Relaxed structures from a DFT study of Cu on Zn's site at the threading screw (c-type) dislocation in ZnO (P63mc)

They can include metastable forms and reference structures, such as a clean host or a free molecule. Learned potentials proposed many of the starting structures, and made any amorphous part.

The defect in the dipole's cell (CuO336Zn335, charge -1, net moment 1.2 μB), relaxed in r2SCAN:
672
Lattice="17.7143 -19.567 2.6031 20.9673 19.567 -2.603 0 0 10.4225" pbc="T T T"
O 27.646 12.122 -1.485
O 18.04 12.117 -1.394
O 16.436 14.899 -1.382
O 21.23 12.13 -1.261
O 24.444 12.128 -1.291
O 19.613 14.964 -1.156
Zn 14.753 10.249 -1.065
O 22.835 14.952 -1.097
Zn 16.394 7.485 -0.854
Zn 27.698 10.241 -0.907
Zn 16.369 13.006 -0.856
Zn 26.093 7.43 -0.773
Zn 18.001 10.246 -0.79
O 21.216 17.766 -0.832
Zn 19.611 7.442 -0.666
Zn 21.227 10.248 -0.673
Zn 24.467 10.244 -0.711
Zn 26.087 13.043 -0.699
Zn 17.992 4.655 -0.578
Zn 22.854 7.444 -0.639
Zn 22.844 13.045 -0.591
Zn 19.603 13.059 -0.643
Zn 24.493 4.642 -0.532
Zn 21.236 4.656 -0.476
Zn 17.96 15.854 -0.546
Zn 21.215 15.839 -0.399
Zn 19.627 1.881 -0.232
Zn 22.874 1.876 -0.221
O 5.118 4.652 -0.106
O 32.285 1.88 0.016
Zn 24.441 -0.891 0.128
Zn 1.86 0.903 0.099
Zn 5.105 0.893 0.099
Zn 37.282 0.898 0.14
O 8.298 4.774 0.09
Zn 14.597 -0.885 0.187
Zn 8.306 0.849 0.194
O 9.763 2.127 0.176
O 34.021 4.652 0.229
Zn 27.626 -0.818 0.258
Zn 33.937 0.878 0.252
O 9.989 7.459 0.422
Zn 16.345 -3.66 0.522
Zn 6.721 3.666 0.505
O 11.452 -4.642 0.621
Zn 26.058 -3.657 0.558
O 11.644 4.647 0.607
O 11.595 10.26 0.568
O 30.984 -4.64 0.687
O 30.802 4.643 0.708
Cu 30.911 -1.56 0.78
Zn 11.536 1.541 0.755
O 13.213 7.468 0.788
Zn 27.614 -6.55 0.946
Zn 13.128 -3.585 0.861
Zn 32.477 3.581 0.94
Zn 9.825 3.923 0.929
Zn 8.277 6.579 0.86
O 29.239 7.447 0.921
O 14.81 10.277 0.917
Zn 29.184 -3.866 0.989
O 8.275 -4.613 1.094
O 13.443 1.995 1.083
O 14.834 4.698 1.139
O 16.427 7.473 1.125
O 27.629 10.244 1.071
O 16.399 13.112 1.118
Zn 11.563 -6.495 1.247
O 32.788 -1.925 1.154
O 9.953 -1.713 1.205
O 27.634 4.607 1.174
Zn 11.538 6.527 1.221
O 26.033 7.434 1.204
O 18.02 10.285 1.187
Zn 30.867 -6.507 1.325
O 29.296 1.704 1.279
O 19.614 7.441 1.313
O 22.827 7.443 1.342
O 21.221 10.271 1.306
O 24.43 10.269 1.267
O 19.613 13.108 1.335
O 26.034 13.09 1.282
Zn 9.949 -9.322 1.387
O 5.094 -4.615 1.409
O 17.996 4.612 1.402
Zn 30.916 6.49 1.353
Zn 13.138 9.341 1.386
O 22.822 13.088 1.387
O 17.986 15.929 1.43
Zn 9.969 -3.689 1.512
O 21.217 4.619 1.505
O 24.442 4.616 1.451
Zn 29.301 9.311 1.543
Zn 14.734 12.142 1.549
Zn 8.346 -6.511 1.619
O 6.705 -1.81 1.584
O 26.05 1.811 1.634
Zn 29.326 3.678 1.592
O 21.206 15.897 1.579
Zn 32.461 -3.771 1.725
O 3.489 -1.808 1.744
O 35.693 -1.76 1.72
O 16.355 1.771 1.665
O 19.593 1.807 1.75
Zn 13.147 3.828 1.657
Zn 27.697 6.501 1.714
Zn 14.754 6.589 1.656
Zn 16.366 9.352 1.705
O 22.833 1.81 1.761
Zn 26.063 9.305 1.808
Zn 17.967 12.147 1.834
Zn 27.662 12.081 1.754
Zn 16.302 14.968 1.798
Zn 17.973 6.521 1.905
Zn 19.594 9.326 1.893
Zn 22.832 9.324 1.932
Zn 24.447 12.122 1.939
Zn 6.753 -3.74 2.008
Zn 16.336 3.724 1.996
Zn 21.215 6.525 2.012
Zn 24.457 6.521 1.958
Zn 21.203 12.129 1.969
O 17.926 -0.992 2.086
O 21.198 -0.979 2.079
O 24.454 -0.984 2.116
O 1.86 0.984 2.083
O 5.125 0.986 2.088
O 37.269 1 2.125
Zn 26.096 3.74 2.064
Zn 19.558 14.937 2.079
Zn 22.819 14.914 2.132
Zn 3.499 -3.734 2.176
O 14.563 -1.048 2.221
O 8.351 1.015 2.196
Zn 19.586 3.735 2.18
Zn 22.839 3.735 2.197
O 27.657 -1.01 2.257
Zn 8.26 -0.924 2.278
Zn 11.062 -0.641 2.26
Zn 30.425 0.569 2.256
Zn 27.606 0.932 2.342
Zn 14.634 0.959 2.287
O 33.912 1.061 2.286
O 19.576 -14.916 2.441
O 19.575 -3.753 2.368
O 22.827 -3.752 2.391
Zn 5.117 -0.956 2.445
Zn 33.989 -0.936 2.373
Zn 21.175 17.698 2.389
O 16.307 -14.92 2.533
O 16.322 -3.754 2.501
O 26.074 -3.755 2.548
Zn 1.875 -0.947 2.493
Zn 37.309 -0.939 2.496
Zn 17.962 0.948 2.456
Zn 21.211 0.951 2.49
Zn 24.455 0.957 2.476
O 6.747 3.758 2.495
O 17.954 -12.135 2.634
O 21.203 -12.122 2.605
O 19.582 -9.328 2.642
O 17.963 -6.531 2.612
O 21.201 -6.529 2.559
O 24.42 -12.081 2.725
O 22.815 -9.309 2.677
O 24.45 -6.536 2.66
O 30.852 -1.215 2.69
O 11.544 1.123 2.701
O 14.711 -12.118 2.821
O 16.347 -9.341 2.758
O 14.723 -6.572 2.818
O 13.077 -3.797 2.849
Zn 19.566 -1.829 2.801
Zn 22.817 -1.828 2.824
Zn 3.491 1.828 2.808
O 8.346 6.569 2.837
O 26.068 -9.337 2.865
O 27.672 -6.564 2.924
O 29.268 -3.864 2.947
Zn 16.293 -1.806 2.853
Zn 6.713 1.826 2.916
Zn 35.643 1.814 2.908
O 32.422 3.785 2.931
O 9.948 3.851 2.881
Zn 17.959 -15.884 3.015
Zn 21.198 -15.888 2.996
O 13.099 -9.319 3.021
Zn 26.027 -1.825 2.969
O 9.988 9.319 3.022
O 11.467 -12.116 3.131
Zn 17.972 -4.623 3.123
Zn 21.195 -4.625 3.066
Zn 5.095 4.632 3.115
Zn 14.723 -15.907 3.182
Zn 19.588 -13.087 3.186
Zn 22.805 -13.085 3.234
Zn 19.592 -7.446 3.231
O 11.488 -6.507 3.227
Zn 24.419 -4.629 3.155
Zn 9.817 1.92 3.222
O 11.6 6.497 3.204
Zn 16.359 -13.093 3.29
Zn 17.987 -10.28 3.304
Zn 21.198 -10.265 3.268
Zn 22.803 -7.43 3.262
O 30.925 -6.492 3.308
Zn 14.774 -4.673 3.319
Zn 29.122 -1.931 3.259
O 30.846 6.509 3.334
Zn 24.397 -10.234 3.391
O 9.88 -9.312 3.365
Zn 16.39 -7.462 3.353
Zn 26.005 -7.46 3.449
Zn 13.193 -1.934 3.41
Zn 8.251 4.682 3.395
Zn 34.121 4.66 3.397
O 13.206 9.294 3.366
Zn 13.14 -13.079 3.539
Zn 14.765 -10.263 3.49
Zn 27.572 -4.677 3.464
O 9.763 -3.837 3.482
Zn 32.515 1.914 3.47
O 29.244 9.312 3.524
O 14.817 12.112 3.526
Zn 27.641 -10.238 3.646
Zn 13.164 -7.451 3.649
O 8.246 -6.547 3.599
O 13.143 3.588 3.626
O 29.14 3.811 3.565
O 14.79 6.461 3.631
Zn 9.924 7.449 3.64
O 32.467 -3.58 3.696
O 27.613 6.536 3.696
O 16.411 9.289 3.682
O 27.628 12.108 3.733
Zn 11.55 -10.266 3.799
Zn 29.245 -7.428 3.754
Zn 11.542 -4.621 3.819
O 26.023 9.317 3.787
Zn 11.539 10.262 3.803
O 18.024 12.116 3.81
O 16.437 14.945 3.771
Zn 30.799 -4.629 3.937
Zn 11.475 4.641 3.86
Zn 30.903 4.624 3.91
O 18.003 6.466 3.884
O 24.426 6.478 3.939
O 19.621 9.293 3.871
O 22.828 9.304 3.911
O 21.226 12.127 3.949
O 24.437 12.141 3.918
Zn 9.947 -7.455 4.015
O 6.672 -3.648 3.998
O 11.343 -1.378 3.972
O 30.708 1.25 4.013
O 16.375 3.647 3.974
O 21.218 6.482 3.99
Zn 13.123 7.443 4.036
O 26.032 3.648 4.053
Zn 29.305 7.444 4.138
Zn 14.749 10.247 4.149
O 19.613 14.95 4.062
O 22.837 14.955 4.113
O 3.457 -3.673 4.156
O 19.596 3.677 4.159
O 22.816 3.675 4.176
O 8.172 -0.791 4.259
O 14.619 0.841 4.286
O 27.533 0.791 4.323
Zn 12.78 1.728 4.343
Zn 14.691 4.612 4.332
Zn 27.685 10.229 4.312
Zn 16.362 13.054 4.319
Zn 8.269 -4.762 4.376
Zn 9.552 -2.14 4.351
Zn 32.076 -1.733 4.416
O 5.05 -0.877 4.424
O 33.925 -0.837 4.364
O 17.942 0.891 4.433
Zn 28.954 2.096 4.399
Zn 27.637 4.737 4.449
Zn 16.351 7.435 4.353
Zn 26.051 7.469 4.444
Zn 17.978 10.242 4.41
O 21.219 17.761 4.371
O 1.836 -0.889 4.472
O 37.264 -0.882 4.472
O 21.192 0.893 4.469
O 24.408 0.878 4.457
Zn 19.586 7.44 4.54
Zn 21.213 10.245 4.537
Zn 24.448 10.261 4.501
Zn 26.08 13.055 4.513
Zn 5.095 -4.653 4.634
Zn 17.942 4.64 4.635
Zn 22.831 7.449 4.574
Zn 19.593 13.043 4.564
Zn 22.834 13.05 4.62
Zn 21.202 4.656 4.734
Zn 24.448 4.651 4.677
Zn 17.959 15.825 4.675
O 16.354 -1.874 4.841
O 19.601 -1.874 4.783
O 22.865 -1.876 4.806
O 3.514 1.875 4.79
Zn 16.247 1.857 4.796
Zn 21.215 15.836 4.805
Zn 6.669 -1.87 4.905
Zn 35.572 -1.846 4.851
O 6.811 1.864 4.901
O 35.68 1.882 4.898
O 17.955 -15.807 4.995
O 21.209 -15.814 4.977
O 21.224 -4.648 5.047
Zn 3.457 -1.878 4.981
O 26.16 -1.868 4.953
Zn 19.558 1.877 4.971
Zn 22.808 1.878 4.997
Zn 26.025 1.869 4.952
O 17.968 -4.648 5.102
O 24.492 -4.648 5.139
O 5.148 4.644 5.098
O 14.702 -15.808 5.161
O 19.594 -13.035 5.165
O 22.832 -13.028 5.215
O 21.217 -10.235 5.248
O 19.597 -7.443 5.21
O 22.845 -7.43 5.241
O 29.503 -1.891 5.194
O 10.139 1.884 5.154
O 16.343 -13.035 5.269
O 17.984 -10.257 5.282
O 16.38 -7.484 5.33
O 14.79 -4.769 5.299
Zn 17.983 -0.887 5.308
Zn 21.227 -0.898 5.307
Zn 24.488 -0.893 5.349
Zn 1.882 0.902 5.311
Zn 5.144 0.894 5.316
Zn 37.318 0.897 5.346
Zn 17.95 -17.732 5.425
O 24.451 -10.222 5.368
O 26.09 -7.449 5.427
O 27.748 -4.654 5.437
O 13.325 -2.12 5.385
Zn 27.842 -0.896 5.446
Zn 14.782 -0.843 5.403
Zn 8.487 0.887 5.399
O 8.405 4.653 5.365
O 34.126 4.773 5.378
O 13.106 -13.003 5.515
O 14.73 -10.232 5.468
Zn 34.108 0.857 5.464
O 32.635 2.125 5.453
O 13.099 -7.453 5.632
Zn 19.602 -3.675 5.602
Zn 22.841 -3.681 5.62
O 10.003 7.448 5.62
Zn 19.588 -14.94 5.673
O 29.337 -7.455 5.735
Zn 16.367 -3.661 5.713
Zn 6.741 3.663 5.735
Zn 16.357 -14.944 5.771
Zn 21.201 -12.117 5.837
O 11.493 -10.253 5.78
Zn 17.994 -6.479 5.838
Zn 21.211 -6.477 5.793
O 11.444 -4.639 5.817
Zn 26.078 -3.665 5.789
O 11.633 4.644 5.833
O 11.598 10.251 5.782
Zn 17.989 -12.137 5.867
Zn 19.599 -9.3 5.874
Zn 22.809 -9.284 5.914
Zn 24.441 -6.474 5.897
O 30.973 -4.648 5.914
O 30.79 4.659 5.906
Zn 14.777 -12.116 6.041
Zn 24.396 -12.095 5.972
Zn 16.399 -9.333 5.992
O 9.876 -7.457 5.998
Zn 11.551 -1.534 5.965
Zn 30.901 1.489 6.043
O 13.201 7.444 6.013
Zn 26.037 -9.303 6.098
Zn 14.811 -6.574 6.069
Zn 27.664 -6.49 6.145
Zn 13.264 -3.916 6.138
Zn 29.298 -3.584 6.143
Zn 9.957 3.588 6.074
Zn 8.332 6.495 6.056
O 29.23 7.478 6.12
O 14.809 10.251 6.127
Zn 32.603 3.915 6.218
Zn 13.163 -9.323 6.25
O 9.644 -1.988 6.295
O 14.812 4.614 6.304
O 16.411 7.438 6.33
O 27.644 10.288 6.291
O 16.456 13.006 6.299
Zn 11.558 -12.129 6.372
Zn 11.552 -6.519 6.43
O 8.254 -4.689 6.351
O 13.136 1.717 6.414
O 29.018 1.981 6.353
O 27.612 4.691 6.426
O 26.022 7.472 6.423
O 18.032 10.233 6.388
O 32.468 -1.727 6.498
Zn 11.523 6.497 6.458
Zn 30.903 6.528 6.544
O 19.62 7.426 6.52
O 21.23 10.264 6.517
O 24.433 10.283 6.48
O 19.633 13.086 6.546
O 26.053 13.108 6.492
Zn 9.951 -9.329 6.595
Zn 30.855 -6.494 6.562
O 5.092 -4.603 6.615
O 17.996 4.614 6.619
O 22.832 7.441 6.554
Zn 13.138 9.319 6.596
O 22.839 13.09 6.599
Zn 13.118 3.693 6.722
O 21.225 4.614 6.715
O 24.446 4.612 6.658
Zn 14.75 12.12 6.74
O 18.035 15.917 6.665
Zn 32.46 -3.703 6.802
O 35.719 -1.812 6.846
O 16.384 1.813 6.794
Zn 14.741 6.512 6.829
Zn 29.309 9.338 6.757
O 21.245 15.895 6.785
Zn 8.335 -6.58 6.867
Zn 9.942 -3.82 6.868
O 6.731 -1.764 6.878
O 26.086 1.771 6.926
Zn 29.297 3.814 6.94
Zn 16.364 9.319 6.906
O 3.493 -1.801 6.963
O 19.602 1.81 6.954
O 22.845 1.805 6.979
Zn 27.687 6.577 6.961
Zn 26.075 9.345 7.026
Zn 17.973 6.523 7.114
Zn 19.612 9.304 7.106
Zn 22.845 9.322 7.143
Zn 18.016 12.077 7.05
Zn 16.453 14.792 7.067
Zn 6.752 -3.717 7.208
Zn 16.335 3.743 7.218
Zn 21.223 6.518 7.224
Zn 24.462 6.518 7.17
Zn 21.229 12.118 7.182
Zn 24.471 12.135 7.151
O 17.964 -0.982 7.296
O 21.229 -0.98 7.291
O 24.502 -0.993 7.333
O 1.88 0.985 7.294
O 5.156 0.999 7.3
O 37.296 0.988 7.335
Zn 26.1 3.723 7.266
Zn 19.618 14.912 7.286
Zn 22.857 14.915 7.344
O 17.964 -17.687 7.408
Zn 3.5 -3.728 7.393
O 14.739 -1.01 7.404
O 8.521 1.054 7.434
Zn 19.592 3.736 7.386
Zn 22.847 3.731 7.412
O 27.868 -1.052 7.482
Zn 8.454 -0.954 7.5
Zn 34.168 -0.925 7.543
Zn 12.024 0.648 7.47
Zn 14.828 0.928 7.488
O 34.067 1.015 7.464
O 22.849 -3.757 7.6
O 19.597 -3.749 7.582
Zn 31.371 -0.68 7.583
Zn 27.804 0.957 7.552
Zn 21.256 17.69 7.608
O 19.597 -14.917 7.653
O 16.343 -3.752 7.704
Zn 37.313 -0.954 7.69
Zn 1.874 -0.947 7.704
Zn 5.124 -0.942 7.669
Zn 24.47 0.947 7.701
Zn 17.973 0.96 7.653
Zn 21.218 0.951 7.701
O 6.761 3.757 7.714
O 16.337 -14.912 7.752
O 17.974 -12.13 7.846
O 21.222 -12.127 7.817
O 17.977 -6.531 7.819
O 21.215 -6.534 7.772
O 26.101 -3.754 7.768
O 24.462 -12.124 7.948
O 19.595 -9.329 7.854
O 22.835 -9.323 7.892
O 24.461 -6.532 7.876
O 11.546 -1.117 7.91
O 14.751 -12.073 8.02
O 16.367 -9.326 7.97
O 14.746 -6.56 8.046
Zn 19.599 -1.824 8.016
Zn 22.853 -1.832 8.029
O 30.88 1.075 8.009
Zn 3.514 1.833 8.015
O 8.36 6.574 8.031
O 26.077 -9.341 8.075
O 27.695 -6.57 8.12
O 13.141 -3.845 8.09
O 29.341 -3.797 8.135
Zn 16.376 -1.821 8.126
Zn 26.13 -1.805 8.109
Zn 6.791 1.81 8.066
O 10.008 3.801 8.062
Zn 17.98 -15.885 8.228
Zn 21.219 -15.888 8.206
O 13.106 -9.307 8.231
Zn 35.711 1.822 8.179
O 32.482 3.838 8.17
O 9.983 9.318 8.234
Zn 17.995 -4.625 8.323
Zn 21.217 -4.628 8.278
Zn 5.11 4.623 8.336
Zn 14.743 -15.9 8.377
Zn 19.603 -13.088 8.399
Zn 22.822 -13.094 8.45
O 11.481 -12.097 8.356
Zn 19.604 -7.447 8.442
O 11.49 -6.488 8.413
Zn 24.445 -4.622 8.376
Zn 13.272 -1.914 8.431
O 11.598 6.509 8.439
Zn 16.374 -13.083 8.497
Zn 18 -10.277 8.519
Zn 21.21 -10.269 8.481
Zn 22.819 -7.439 8.472
O 30.927 -6.503 8.543
Zn 32.603 1.908 8.507
Zn 8.31 4.674 8.532
O 30.844 6.495 8.526
Zn 24.419 -10.264 8.596
O 9.885 -9.282 8.576
Zn 16.413 -7.458 8.579
Zn 26.025 -7.458 8.648
Zn 14.838 -4.674 8.605
Zn 27.643 -4.669 8.604
Zn 9.892 1.938 8.623
O 13.206 9.31 8.576
Zn 14.782 -10.23 8.706
Zn 29.205 -1.938 8.697
O 13.323 3.84 8.693
Zn 34.181 4.67 8.681
O 29.249 9.299 8.735
O 14.827 12.11 8.723
Zn 13.192 -12.995 8.767
O 8.3 -6.453 8.842
O 32.677 -3.859 8.77
O 9.947 -3.58 8.838
O 14.84 6.55 8.81
Zn 27.644 -10.256 8.855
Zn 13.166 -7.436 8.85
O 29.298 3.576 8.911
O 27.659 6.458 8.936
Zn 9.921 7.45 8.861
O 16.429 9.323 8.886
Zn 11.553 -10.24 9.014
Zn 29.25 -7.438 8.976
Zn 11.543 4.623 9.031
O 26.045 9.293 9.003
Zn 11.534 10.257 9.011
Zn 11.614 -4.633 9.07
Zn 30.883 -4.607 9.112
O 18.023 6.479 9.096
O 24.446 6.471 9.148
O 19.635 9.294 9.085
O 22.839 9.301 9.122
Zn 9.968 -7.431 9.248
O 6.715 -3.641 9.187
O 11.742 1.382 9.183
O 16.414 3.651 9.208
O 26.067 3.652 9.244
Zn 30.961 4.632 9.158
O 21.237 6.481 9.202
Zn 13.139 7.455 9.228
O 31.092 -1.486 9.27
O 3.495 -3.671 9.371
O 19.63 3.677 9.366
O 22.849 3.676 9.39
Zn 29.321 7.435 9.368
Zn 8.4 -4.603 9.544
O 8.472 -0.835 9.5
O 34.258 -0.794 9.522
O 14.913 0.795 9.47
Zn 6.739 -7.425 9.564
Zn 32.912 -2.169 9.64
Zn 10.312 -1.721 9.557
O 5.149 -0.885 9.646
O 27.807 0.847 9.55
O 18.035 0.88 9.633
Zn 29.649 1.717 9.638
Zn 13.533 2.143 9.562
Zn 27.753 4.603 9.622
Zn 14.818 4.764 9.587
O 1.901 -0.888 9.682
O 37.374 -0.873 9.67
O 21.248 0.893 9.68
O 24.494 0.889 9.678
Zn 5.149 -4.634 9.847
O 19.569 -1.872 9.998
O 22.83 -1.878 10.011
Zn 6.844 -1.85 10.009
O 3.487 1.878 9.997
O 16.273 -1.861 10.11
O 26.079 -1.874 10.098
O 6.734 1.88 10.055
Zn 16.417 1.874 10.114
Zn 26.18 1.86 10.059
O 17.965 -15.811 10.209
O 21.219 -15.81 10.186
Zn 3.534 -1.871 10.184
Zn 35.767 -1.868 10.169
O 35.607 1.863 10.163
O 17.937 -4.642 10.307
O 21.203 -4.648 10.258
O 14.714 -15.812 10.367
O 19.59 -13.031 10.377
O 22.83 -13.037 10.428
O 19.578 -7.438 10.422
O 24.465 -4.649 10.357
O 12.944 -1.881 10.362
O 16.343 -13.028 10.478
O 17.966 -10.24 10.497
O 21.206 -10.236 10.459
O 22.828 -7.434 10.45
Zn 17.94 -0.89 10.525
Zn 21.2 -0.899 10.518
Zn 17.971 -17.737 10.64
O 24.438 -10.236 10.572
O 26.055 -7.481 10.627
O 16.338 -7.44 10.555
O 27.656 -4.746 10.587
O 14.68 -4.65 10.575
O 13.122 -13.006 10.744
O 14.725 -10.223 10.684
O 29.11 -2.054 10.681
O 13.083 -7.445 10.83
Zn 19.581 -3.677 10.811
Zn 22.82 -3.679 10.833
Zn 19.597 -14.937 10.883
Zn 16.371 -14.937 10.972
Zn 21.203 -12.119 11.048
O 11.49 -10.25 10.991
O 29.322 -7.453 10.959
Zn 21.198 -6.478 11.002
Zn 17.987 -12.125 11.077
Zn 19.592 -9.297 11.086
Zn 22.804 -9.289 11.12
Zn 17.979 -6.471 11.056
Zn 24.426 -6.479 11.101
Zn 24.404 -12.111 11.17
Zn 16.384 -9.299 11.205
O 9.885 -7.446 11.224
Zn 14.789 -12.101 11.267
Zn 26.02 -9.327 11.308
Zn 14.754 -6.492 11.266
Zn 13.157 -9.307 11.464
Zn 11.554 -12.129 11.574
O 17.938 -17.688 12.623
